Calculated properties

An S atom (in SH; bonded to H, and to Si of the surface) of reacted H2S (split into SH (on Si) and H (on C)) on clean 4H-SiC (11$\bar{2}$0) (coverage 0.93 per nm²) was studied in HSE06 ΔSCF on r2SCAN+rVV10 geometries (remark: its lab check passed, but had no case like this; other products may be lower), where its S 2p3/2 BE (vs. E$_{vac}$ of the adsorbate-free surface, one-point calibration to experiment) equals 167.11 eV. Within HISS, interstitial N in monoclinic ZrO2 (space group P21/c) (net spin 1 μB at charge +2 and 0 μB at charge +1) (remark: such values missed their lab check) is found to have a vertical emission energy for radiative capture of an electron by the defect in charge state +2 of 1.25 eV and a Franck-Condon photoionization energy for electron release from charge +1 of 5.35 eV. InGaZnO4 (R3m) with Sb on 11.1% of the Zn sites (1.4×10²¹ cm⁻³) (crystal with Ga and Zn in separate layers, periodic array of neutral dopants, at the undoped r2SCAN lattice, site symmetry m, no spin-orbit coupling) was studied in HSE06 on r2SCAN geometries (remark: this method missed its lab check; another form is close in energy, and other methods may prefer it), where its theoretical bandgap shift of the undoped host with the same number of added electrons and a uniform compensating background equals -0.130 eV, its absorption-edge blueshift for the pristine host with as many added electrons and a uniform compensating background equals 1.257 eV, its optical effective mass for the same electron doping modelled by a uniform neutralising background instead of dopants equals 0.443 m0 and its unscreened ħω_p (undoped host, same electron count, jellium background) equals 2.06 eV. Within HSE, an O vacancy near the amorphous SiO$_2$/β-Ga$_2$O$_3$($\bar{2}$01) interface (5.1 Å into the amorphous SiO2 from interface 1, total charge 0, reaction: Si-Si + HF → Si-F + H-Si) (remark: one path at one site in one model; an end point may not be fully relaxed; not checked against measurements) is found to have an initial-state energy on the reaction path, measured from the bare neutral site and isolated HF of 0.26 eV, an E$_{TS}$ relative to neutral site + HF(g) of 1.66 eV and an energy of the reaction-path end point relative to the neutral site and HF at infinite separation of -1.34 eV. Within CCSD(T)//ωB97X-D3(BJ), the gas-phase dissociative electron attachment e⁻ + SiPhCl2 → SiPhCl + Cl⁻ (remark: not checked against measurements) is found to have a 0 K thermochemical threshold energy of -0.34 eV. The $\mathrm{C_{O}}$–$\mathrm{v_{O}}$ complex in sapphire (alumina) (net spin 0 μB at charge +2 and 1 μB at charge +1, in a metastable form at charge +2) was studied in HISS (remark: a lower electronic state was found; one vibration describes it poorly; such values missed their lab check), where its HR factor, q = +2, starting at the q = +1 geometry equals 30, its effective phonon frequency ħΩ for charge state +2 in the +2/+1 configuration coordinate diagram equals 41 meV, its HR factor, q = +1, starting at the q = +2 geometry equals 67, its effective phonon frequency ħΩ for charge state +1 in the +2/+1 configuration coordinate diagram equals 51 meV and its free-to-bound emission linewidth at 0 K (hole capture in charge state +1) equals 0.55 eV. Ni(EtCp)2 adsorbed on Al/Ni-terminated NiAl(110) precovered with 7.3 CH3 per nm² (1.64 nm² cell) was studied in r2SCAN+rVV10//rev-vdW-DF2 (remark: the same calculation in rev-vdW-DF2 missed its lab check on clean surfaces), where its E$_{ad}$ (negative = bound) equals -0.85 eV and its change in adsorbate binding energy from the clean surface (positive = weakened, negative = strengthened) equals 0.18 eV. the reaction SiH3N(CH3)2* → N(CH3)2* + SiH3* on Co/Si-terminated CoSi(100) precovered with 1.9 (EtCp) per nm² (1.56 nm² cell) was studied in harmonic transition-state theory on optB88-vdW//rev-vdW-DF2 (remark: the same calculation in rev-vdW-DF2 missed its lab check on clean surfaces' barriers; an adsorbed state may be short-lived; it may split as it lands; only an estimate, as no saddle converged; may be too fast, as any rise to the separated fragments isn't counted), where its log10(k$_1$/s⁻¹), forward step, T = 200 °C equals 5.6, its log10(k$_1$/s⁻¹), forward step, T = 300 °C equals 7.0 and its log10(k$_1$/s⁻¹), forward step, T = 400 °C equals 8.0. Within rev-vdW-DF2//r2SCAN+rVV10, the reaction O-Mn(C5H5)* + H2 → O-MnH* + CpH (co-reactant's ligand exchange; following O-H* + MnCp2 → O-Mn(C5H5)* + CpH; the grafted Mn is bonded to one O and one OH of the surface) on α-cristobalite SiO$_2$(101) surface with a single-silanol density of 4.9 nm⁻² (1.63 nm² cell) (remark: not checked against measurements; a second program differs on some of this step's energies; the reference surface isn't in its lowest form; the reference surface relaxed to a lower form) is found to have a reaction energy with both reactants and products at infinite separation of 1.11 eV, an E$_{rxn}$ with the gaseous product still adsorbed, relative to the separated reactants of 0.38 eV and an E$_{des}$ (product) of 0.73 eV. Within PBEsol ΔSCF on r2SCAN geometries, the $\mathrm{Te_{O}}$ defect in β-gallium oxide (space group #12) (charge +2, on the O site with 3 Ga at 1.84 to 1.94 Å, atom: O with 2 Ga at 1.93 to 2.08 Å and 1 Te at 2.04 Å, 2.0 Å from the defect) (remark: such values missed their lab check) is found to have an O 1s core-level shift relative to the same site in the perfect crystal of 1.45 eV and an O 1s core-level binding energy shift relative to the average over O sites in the perfect crystal of 1.23 eV. N_O point defect close to the interface of amorphous Al$_2$O$_3$ on amorphous InGaZn$_4$O$_7$ (5.2 Å into the amorphous Al2O3 from interface 1, at a site bonded to 3 Al) was studied in HISS (remark: one site in one model; the same calculation in HSE06 missed its lab check), where its spacing of the (q/q−1) and (q+1/q) charge transition levels, U_eff = ε(q/q−1) − ε(q+1/q), at q = 0 equals 0.00 eV. Interstitial Na at the perfect screw dislocation in cubic cadmium telluride (CdTe) (space group #216) (Burgers vector 1/2⟨110⟩, line along ⟨110⟩, core structure: shuffle set, in the middle of a six-membered ring, one defect per 18.5 Å of line) was studied in r²SCAN (remark: this method missed its lab check in Si; the core shifts or is rebuilt, so it depends on the defects' spacing), where its segregation energy to the dislocation with E$_F$ at VBM + 0.12 eV, sign chosen so that positive means attraction equals 0.18 eV and its segregation energy to the dislocation with E$_F$ at VBM + 1.07 eV, sign chosen so that positive means attraction equals 0.18 eV.